DFT results

crystal & case & method & remark & result \\
\hline
a-GaZnO (Ga:Zn = 5:1) & Ga atom (neighbours O at 1.79, 1.82, 1.89 and 1.90 Å; nearest metal Ga at 2.89 Å; 4.61 Å from the defect) at an O vacancy holding two H (charge +1; as H2; the missing O was bonded to 3 Ga; nearest metals Ga at 1.7 Å, Ga at 2.6 Å, Ga at 2.8 Å, Ga at 2.9 Å and Ga at 3.4 Å) & HSE06 on r2SCAN geometries & a learned potential made the glass; this form is never the stable one in HSE06 & l = 0 component of the spin population in the atom's PAW augmentation sphere 0.001 electrons; on-site p spin magnetisation within the PAW radius 0.001 electrons; l = 2 spin population in the atom's PAW augmentation sphere 0.000 electrons \\
the aqueous cleavage of the Ge-N bond of Ge(OH)3-NHGeH3 (a cluster model of germanium oxynitride) by H3PO4 & 3 further explicit waters, etchant at 1 mol/L, associative path & r2SCAN-D4/SMD//B3LYP-D4 & this method missed its lab check & G$_{rel}$ of the reactant complex (RC) at 25 °C, with the infinitely separated reactants set to zero -13.7 kJ mol⁻¹; first transition-state free energy referenced to the reactants at infinite separation (germanium–oxygen bond formation, 25 °C) -4.9 kJ mol⁻¹; ΔG of the adduct intermediate with respect to the separate reactants at 25 °C -38.0 kJ mol⁻¹; ΔG of TS2 vs. separated reactants (Ge–N cleavage, 25 °C) 6.7 kJ mol⁻¹; relative free energy of the product complex (PC) at 25 °C, with the sum of the isolated reactants set to zero -45.5 kJ mol⁻¹ \\
gaseous SiHMe2 & name: hydridodimethylsilicon & CCSD(T)//ωB97X-D3(BJ) & not checked against measurements & vertical ionisation energy (VIE) 7.70 eV; AIE 6.75 eV; electron affinity at the fixed neutral geometry 0.38 eV; vertical electron detachment energy of the anion 1.48 eV \\
gas-phase reaction In(OiPr)3 → In(OH)(OiPr)2 + propene & - & PBE0-D3(BJ) & not checked against measurements & one-step activation enthalpy at 298 K 242.9 kJ mol⁻¹; one-step activation entropy at 298 K and 1 bar 25 J/(mol K) \\
polar orthorhombic (Pca21) ZrO2 with Al on 6.25% of the cation sites and compensating vacancies on 1.56% of the O sites & (001) film at 0% biaxial strain, one quasi-random Zr30Al2O63 cell, single domain, axis 1 the long one and 3 along the polarization as counted from fluorite & r2SCAN+rVV10 & not checked against measurements & stress-form piezoelectric constant (e33) -1.34 C/m2; stress-form piezoelectric constant (e31) -1.20 C/m2; stress-form piezoelectric constant (e32) -2.03 C/m2; stress-form piezoelectric constant (e15) -0.15 C/m2; stress-form piezoelectric constant (e24) 1.08 C/m2 \\
Al(N(CH$_{3}$)$_{2}$)(C$_{2}$H$_{5}$)$_{2}$(ad) dissociation to Al(C$_{2}$H$_{5}$)$_{2}$(ad) + N(CH$_{3}$)$_{2}$(ad) over Al$_{3}$Ta(110) (Al termination) & - & r2SCAN+rVV10//rev-vdW-DF2 & the same calculation in rev-vdW-DF2 missed its lab check & activation barrier relative to the adsorbed reactant 0.88 eV; saddle-point energy with respect to the gaseous reactant -1.45 eV \\
one Hf-for-Si substitution 1.5 Å deep in IrSi(011) with Si termination & axes b < a < c & r2SCAN+rVV10 on rescaled rev-vdW-DF2 geometries & the same calculation in rev-vdW-DF2 missed its lab check on pure metals; a whole plane shifted sideways, so it may depend on the slab's size & substitution energy of Hf for Si relative to bulk Hf and bulk Si 0.52 eV \\
a shorted capacitor of polar (Pca21) Hf0.5Zr0.5O2 (111) between Ru(0001) electrodes & 6 cation planes thick, ordered alloy, hcp Ru strained to fit the film, abrupt single-domain model, polarization counted from cubic fluorite, with 1 O added for each outermost cation at its top interface, polarized toward the top interface & PBEsol on r2SCAN+rVV10 geometries & not checked against measurements; includes any change in the interface's reconstruction & formation energy of the O-rich interface from the stoichiometric one, referenced to O$_{2}$ at 0 K without correction -2.55 eV per O added \\
gaseous MoHCl3⁻ & quartet, anion of: trichlorohydridomolybdenum & ωB97X-D3(BJ) & - & largest ∠Cl–Mo–H 104 degrees \\
the gas-phase ion-pair formation e⁻ + TiCl2(NH2)2 → TiCl2(NH2)⁺ + NH2⁻ + e⁻ & - & PBE0-D3(BJ)//ωB97X-D3(BJ) & not checked against measurements & thermochemical threshold at 0 K 10.88 eV \\
F on O's site in amorphous Ga2O3 & at an O site originally bonded to Ga at 1.86 Å, Ga at 1.89 Å, Ga at 1.96 Å, Fermi level at the conduction band minimum, against ½F2 and ½O2 & DD-PBE0 & a learned potential made the glass; not checked against measurements; one site in one model & defect formation energy E^f[X^q] for q = +1 0.89 eV \\
product adduct in the gas-phase ligand-exchange reaction of Si(CH$_{3}$)$_{4}$ with AlH$_{3}$ to give SiH(CH$_{3}$)$_{3}$ and AlH$_{2}$(CH$_{3}$) & singlet & r2SCAN-D4//ωB97X-D3(BJ) & not checked against measurements & relative enthalpy at 298 K (vs. separated reactants) -40.9 kJ mol⁻¹ \\
amorphous In-Ga-Zn-O (In:Ga:Zn = 2:1:1) & In atom (bonded to 5 O; to 6 O without the defect; 2.13 Å from the defect) at an O vacancy (charge 0; the missing O was bonded to 3 In and 1 Zn; nearest metals Zn at 1.7 Å, In at 2.1 Å, In at 2.1 Å, In at 2.6 Å and In at 3.5 Å) & r2SCAN & not checked against measurements; a learned potential made the glass; with the core hole its sign may differ & initial-state In 1s core-level binding energy shift relative to the In average in the defect-free film -0.01 eV; change in the atom's initial-state In 1s binding energy on introducing the defect 0.34 eV \\
a-InGaO (In:Ga = 1:5) & O atom (bonded to 1 In and 2 Ga; 3.47 Å from the defect) at an O vacancy holding one H (charge +1; as H on metal; the missing O was bonded to 3 Ga; nearest metals Ga at 2.0 Å, Ga at 2.2 Å, Ga at 2.7 Å, Ga at 3.0 Å and Ga at 3.3 Å) & HSE06 on r2SCAN geometries & such values missed their lab check; a learned potential made the glass; includes a lasting rearrangement of the glass & oxygen-17 quadrupolar coupling C_Q 6.07 MHz \\
a-GaZnO (Ga:Zn = 1:1) & Zn atom (bonded to 4 O; 3.65 Å from the defect) at interstitial H (charge -1; as H on metal; nearest metals Ga at 1.6 Å, Zn at 2.4 Å, Ga at 3.0 Å, Ga at 3.2 Å and Zn at 3.3 Å) & LAK on r2SCAN geometries & such values missed their lab check; a learned potential made the glass; usually not the lowest form at this charge & ⁶⁷Zn quadrupolar coupling constant C_Q 21.2 MHz \\
[CeF(OH)(H$_{2}$O)$_{5}$]⁺ dissolved in water & distorted capped trigonal prismatic, doublet & ωB97M-V/SMD//B3LYP-D4 with no outer waters & - & intrinsic atomic orbital partial charge on cerium 1.46 e; q$_{IAO}$(F ligand) -0.61 e; average intrinsic atomic orbital (IAO) charge per coordinated water molecule 0.14 e; sum of IAO atomic charges over the OH ligand -0.55 e; net atomic charge of the most positive H from IAO population analysis 0.428 e; spin population ρ$_{s}$(Ce) 1.01 \\
an isolated pair of neutral Zn and Pt atoms & lowest electronic state found, head-on collision, by centre-of-mass energy & scalar-relativistic LDA & not checked against measurements; lacks spin-orbit coupling, which matters here & r$_{min}$ at 1 eV 1.779 Å; r$_{min}$ at 3 eV 1.705 Å; r$_{min}$ at 10 eV 1.557 Å; r$_{min}$ at 30 eV 1.363 Å; r$_{min}$ at 100 eV 1.114 Å \\
gas-phase dissociative electron attachment e⁻ + SiMe3Br → SiMe2Br⁻ + CH3 & - & PBE0-D3(BJ)//ωB97X-D3(BJ) & not checked against measurements & thermochemical threshold at 0 K 2.27 eV \\
perovskite SrTiO3 with 1 Hf for Ti in 4 formula units & (001) film at +1% biaxial strain, space group P1, pseudocubic axes a ≤ b, single domain at 0 K and fixed strain & PBEsol & the same calculation in r2SCAN+rVV10 missed its lab check; for one orientation of the dopants; seems to include a switch that may be irreversible; the cell is polar, so this may be a frozen ferroelectric's response; omits the quantum motion that keeps real SrTiO3 non-polar & effective dielectric constant perpendicular to the film plane over a ±1 MV/cm field range 180; out-of-plane ΔP at 1 MV/cm (stiffer polarity) 4.16 μC/cm2; capacitive energy density at 1 MV/cm (E ⊥ film plane, stiffer bias direction) 2.01 J/cm³ \\
Al$_{0.83}$Sc$_{0.17}$N in the wurtzite structure with 2.08% of its cations and 2.08% of its nitrogen atoms removed to form compensating vacancies & stress-free, one quasi-random Al39Sc8N47 cell, lowest unconstrained path found for polarization reversal in 48 formula units & r2SCAN+rVV10 & not checked against measurements & energy barrier for polarization reversal 65.3 meV per formula unit \\
Al–Me-amd bond scission in Al(Me-amd)(C$_{2}$H$_{5}$)* to Al(C$_{2}$H$_{5}$)* + Me-amd* on the Al/Sc-terminated Al$_{3}$Sc(111) slab & Me-amd: N,N'-dimethylacetamidinate & harmonic transition-state theory on optB88-vdW//rev-vdW-DF2 & the same calculation in rev-vdW-DF2 missed its lab check on barriers; DFT didn't follow the whole path & log10 of the rate constant of the forward reaction in s⁻¹ at 200 °C 8.4; log10 of the rate constant of the forward reaction in s⁻¹ at 300 °C 9.0; log10 of the rate constant of the forward reaction in s⁻¹ at 400 °C 9.5; log10(k$_{rev}$/s⁻¹) at 300 °C, per site at unit coverages 10.0 \\
low quartz (SiO$_{2}$) & fluorine interstitial (F$_\text{i}$), charge 0, spin 1/2, about C1 symmetry, nucleus: O with 2 Si at 1.60 to 1.62 Å, 2.57 Å from the atom with the most spin & DD-PBE0 on HSE06 geometries & - & isotropic hyperfine interaction with the oxygen-17 nucleus -12.1 MHz; ¹⁷O anisotropic HFCC A$_{aniso}$ (A∥ = A$_{iso}$ + 2A_aniso) -4.93 MHz; ¹⁷O C$_{Q}$ -5.51 MHz; local spin population from Voronoi analysis 0.024 electrons \\
reaction Al(N(CH3)2)(iPr-amd)* → Al(N(CH3)2)* + iPr-amd* on Al/Co-terminated CoAl(110) & iPr-amd: N,N'-diisopropylacetamidinate & r2SCAN+rVV10//rev-vdW-DF2 & the same calculation in rev-vdW-DF2 missed its lab check; the program warned about an electronic state; the slab's lower magnetic state isn't used & activation barrier relative to the adsorbed reactant 0.98 eV \\
isolated neutral Si–Nb diatomic system & lowest electronic state found, positive if the Nb end is positive & scalar-relativistic r2SCAN & - & permanent dipole moment (PDM) at R = 0.2 Å -1.62 D; permanent dipole moment (PDM) at R = 0.25 Å -2.36 D; permanent dipole moment (PDM) at R = 0.3 Å -3.02 D; permanent dipole moment (PDM) at R = 0.35 Å -3.12 D; permanent dipole moment (PDM) at R = 0.4 Å -3.09 D; permanent dipole moment (PDM) at R = 0.45 Å 2.16 D \\